Computed values

* In3AlO6 in R3, -3.6% biaxial strain in the (0001) plane, other dimensions held: MACE-MPA-0 (machine-learned potential) frequency of the lowest Γ-point optical mode (negative values denote imaginary frequencies) 137.4 cm⁻¹